A C atom (in C6H17HfN2O2; bonded to 2 H, N and C; one of 2 alike) of the adsorbed product of the step O-Hf(NEtMe)3* + H2O2 → O-Hf(NEtMe)2(OOH)* + HNEtMe (earlier: Hf(NEtMe)4 binds at O-H and loses NEtMe as HNEtMe) on silanol-terminated SiO2 (α-cristobalite, (101) face) with 4.9 single ≡Si–OH sites per nm² (adsorbed at an areal density of 0.61/nm²) was studied in r2SCAN on r2SCAN+rVV10 geometries (remark: the product may have lower forms), where its ground-state partial charge on C from Bader analysis equals 0.37 e, its q_Bader(C) with the core hole (hole charge included) equals -0.77 e, its adsorbate's uptake of Bader electrons in response to core ionisation (overstates the charge transfer) equals 0.10 and its CLS_max − CLS_min for C 1s over like atoms (initial state) equals 0.12 eV.